Calculated properties

Q: What does transition-state theory on ωB97M-V//r²SCAN+rVV10 give for the reaction O-H* + InCp → O-In* + CpH (InCp = (cyclopentadienyl)indium) at a full inhibitor layer of (dimethylamino)trimethylsilane (bound by SiMe3(NMe2) + H* → SiC3H9* + C2H7N; 2.5 per nm²), less one molecule per cell, on a-HfO$_{2}$ (6.7 OH/nm²) (1.19 nm² supercell, gas pressure 10 Pa) (remark: not checked against measurements; one patch of a glass that a learned potential made; with estimated vibrations)?
A: The log10 of the net rate per site in s⁻¹ at 150 °C, ignoring competing reactions is -1.5, the log10 of the net rate per site in s⁻¹ at 250 °C, ignoring competing reactions is -1.1 and the log10 of the net rate per site in s⁻¹ at 350 °C, ignoring competing reactions is -0.8.